[r2SCAN0] rhombohedral Ba2NI (R-3m): calculated smallest direct gap = 2.833 eV
[PBEsol] BaSrHfS4 (P21/m): calculated smallest direct gap = 2.261 eV